DFT results

Task: estimate the DFT (PBEsol) result for W₃Hf₅Si₆Ge₂ [Pmm2] (+1.2% strain applied along the [010] axis).
Answer: V/N 16.5 Å3/atom